Simulation summary

[rev-vdW-DF2] CH3C(CH2)CH2 on Al/Cu-terminated η2-CuAl(001) (axis setting b < c < a): net adsorbate charge (Bader partitioning of the electron density) = -0.80 e, Δφ on adsorption at 1.23 nm² per adsorbate = -0.45 eV, highest harmonic vibrational frequency of the adsorbate = 3063 cm⁻¹
[rev-vdW-DF2] AlH3(N(CH3)3) adsorbed on Al/Ni-terminated NiAl(110) precovered with 3.0 (EtCp) per nm², cell cross-section 1.64 nm^2: net adsorbate charge (Bader partitioning of the electron density) = 0.36 e, ΔWF on adsorption = -0.31 eV, highest harmonic vibrational frequency of the adsorbate = 3094 cm⁻¹
[rev-vdW-DF2] H* on Cl-precovered, Si-terminated tetragonal WSi2(112) (8.0 Cl/nm²), cell cross-section 1.24 nm^2 (remark: the surface itself rearranges; the layer rearranges into a lower form than its reference; may include a further rebuilding of the surface): net adsorbate charge (Bader partitioning of the electron density) = -0.63 e, ΔWF on adsorption = 0.00 eV, highest harmonic vibrational frequency of the adsorbate = 1645 cm⁻¹
[r2SCAN+rVV10] MoCl5 adsorbed on Ge(100)-(2×1), with one H on each dimer atom, coverage 0.78 per nm², intact (remark: the gap nearly closes, so it's sensitive to the cell and method): Bader net charge on the adsorbed molecule or its fragments = -0.52 e, vacuum energy level shift on adsorption = 1.12 eV, absolute net spin population of the adsorbate from Hirshfeld analysis = 1.38 Bohr magnetons
[rev-vdW-DF2] Ni(CH2CHCH2)(CH2CHCH) adsorbed on Ni/Si-terminated NiSi(010) (axes b < a < c): net adsorbate charge (Bader partitioning of the electron density) = -1.81 e, Δφ on adsorption at 1.16 nm² per adsorbate = -0.77 eV, highest harmonic vibrational frequency of the adsorbate = 3089 cm⁻¹
[r2SCAN+rVV10] atomic N adsorbed on chlorinated α-Al2O3(0001), with 5.1 terminal Cl and 5.1 bridging OH per nm², θ = 0.73 nm⁻² (remark: at best metastable, as a reacted form is lower in r2SCAN+rVV10): Bader net charge on the adsorbed molecule or its fragments = -0.05 e, vacuum energy level shift on adsorption = -0.08 eV, absolute net spin population of the adsorbate from Hirshfeld analysis = 2.74 Bohr magnetons
[rev-vdW-DF2] CH2OH adsorbed on Mo(110) precovered with 6.2 I per nm², 1.12 nm² cell: net adsorbate charge (Bader partitioning of the electron density) = -0.46 e, ΔWF on adsorption = -0.09 eV, highest harmonic vibrational frequency of the adsorbate = 3455 cm⁻¹
[rev-vdW-DF2] Ir(cod)Cp adsorbed on Ir(211) precovered with 7.7 O per nm², 1.82 nm² cell, cod: 1,5-cyclooctadiene: net adsorbate charge (Bader partitioning of the electron density) = 0.70 e, ΔWF on adsorption = -1.74 eV, highest harmonic vibrational frequency of the adsorbate = 3153 cm⁻¹
[rev-vdW-DF2] SiH3SiHSiH3/C54-TiSi2(111) (Si termination, F precoverage 15.4 nm⁻²), cell cross-section 1.36 nm^2 (remark: the surface itself rearranges; the layer rearranges into a lower form than its reference; the layer has a lower arrangement that the search missed; may include a further rebuilding of the surface): net adsorbate charge (Bader partitioning of the electron density) = 0.49 e, ΔWF on adsorption = -0.52 eV, highest harmonic vibrational frequency of the adsorbate = 2198 cm⁻¹
[r2SCAN+rVV10] Sn(NMe2)4 adsorbed on hydroxylated wurtzite ZnO(10-10), with 3.0 terminal OH, 3.0 bridging OH and 3.0 H2O per nm², molecular adsorbate, areal density 0.75 nm⁻² (remark: at best metastable, as a reacted form is lower in r2SCAN+rVV10): Bader net charge on the adsorbed molecule or its fragments = 0.05 e, vacuum energy level shift on adsorption = -0.03 eV
[rev-vdW-DF2] Ti(cyclo[CCHCHCHCH])(CH3)2Cp adsorbed on Si/Ti-terminated Ti5Si3(0001) (remark: the program warned about an electronic state; an adsorbate's ring lies on the surface, and has nearly left its metal): net adsorbate charge (Bader partitioning of the electron density) = -1.33 e, Δφ on adsorption at 1.44 nm² per adsorbate = -0.64 eV, highest harmonic vibrational frequency of the adsorbate = 3161 cm⁻¹
[rev-vdW-DF2] Rh–(cyclic CH2CHCHCHCHCH) fragment on the Rh(100) surface (remark: a bond is so stretched that an adsorbate may be little more than its pieces): net adsorbate charge (Bader partitioning of the electron density) = -0.21 e, Δφ on adsorption at 1.16 nm² per adsorbate = -0.91 eV, highest harmonic vibrational frequency of the adsorbate = 3075 cm⁻¹
[rev-vdW-DF2] CH2CH2OH adsorbed on Ru(0001) with an F precoverage of 11.8 nm⁻², cell cross-section 1.02 nm^2: net adsorbate charge (Bader partitioning of the electron density) = 0.12 e, ΔWF on adsorption = -0.84 eV, highest harmonic vibrational frequency of the adsorbate = 3140 cm⁻¹
[r2SCAN+rVV10] SiMe3Cl adsorbed on GaAs(110), with one OH on each top Ga and one H on each top As, coverage 0.74 per nm², intact (remark: the surface is metastable, as it has a lower form; at best metastable, as a reacted form is lower in r2SCAN+rVV10): Bader net charge on the adsorbed molecule or its fragments = 0.01 e, vacuum energy level shift on adsorption = -0.25 eV
[rev-vdW-DF2] SiH2I2 on Si-terminated Mo3Si(110) with 3.0 preadsorbed CO per nm², cell cross-section 1.35 nm^2 (remark: it may split as it lands): net adsorbate charge (Bader partitioning of the electron density) = -0.40 e, ΔWF on adsorption = -0.03 eV, highest harmonic vibrational frequency of the adsorbate = 1481 cm⁻¹
[r2SCAN+rVV10] MoF6/a-HfO2 (6.7 F nm⁻²), molecular adsorbate, areal density 0.84 nm⁻² (remark: one small patch, and a learned potential made the glass; the surface is metastable, as it has a lower form; a bond of the surface opens): Bader net charge on the adsorbed molecule or its fragments = -0.61 e, vacuum energy level shift on adsorption = 0.81 eV